Simulation summary

1. silicon vacancy (V_Si) near the interface of SiO2 with (001)-oriented Si0.75Ge0.25 coherently strained to silicon, 0.9 Å into the Si0.75Ge0.25 from interface 1, at a site bonded to 2 O + 2 Si: DFT (r2SCAN) (remark: one site in one model; shallow levels aren't counted; the defect moves or rebonds away from this site; includes a wider rearrangement of the stack) stable defect charge at EF − EV = 0, with EV that of Si0.75Ge0.25 0.00 e, stable charge state at the CBM of Si0.75Ge0.25 -1 e
2. N on Si's site near the interface of pseudomorphic Si0.75Ge0.25 on Si(001), 7.2 Å into the Si from interface 1, at a site bonded to 4 Si: HISS (remark: one site in one model; shallow levels aren't counted) stable defect charge at EF − EV = 0, with EV that of Si0.75Ge0.25 1 e, stable charge state at the CBM of Si0.75Ge0.25 -1 e
3. P replacing Si near the interface of HfO2 over SiO2 on Si0.75Ge0.25(001) strained to the Si lattice, 2.1 Å into the Si0.75Ge0.25 from interface 1, the upper (001) face of Si0.75Ge0.25 against SiO2: hybrid DFT (HSE06) (remark: one site in one model; shallow levels aren't counted; includes a wider rearrangement of the stack) stable defect charge at EF − EV = 0, with EV that of Si0.75Ge0.25 1 e, stable charge state at the CBM of Si0.75Ge0.25 0.00 e